DFT results

According to mBJ, ZnTl₂Cl₂ (I4/mmm) (on the lattice of HgTl2Cl2) has a calculated band gap of 2.37 eV.
According to r2SCAN, Cd₃ZnSTe₃ (R3m) (-3% biaxial strain in the (11-20) plane) has a calculated band gap of 0.69 eV.
At the r2SCAN+rVV10 level, Pb₃O₄ (Pbam) (+1.5% uniaxial strain along [010]) shows a calculated band gap of 1.24 eV. Measurements on unstrained Pb3O4 (red lead, P42/mbc) find a band gap of 2.14 eV.
At the r2SCAN+SOC level, CaSe (P6₃/mmc) shows a calculated band gap of 2.55 eV. Experiment gives CaSe (NaCl structure, Fm-3m) a band gap of 3.85 eV (2 K, indirect, X-Gamma).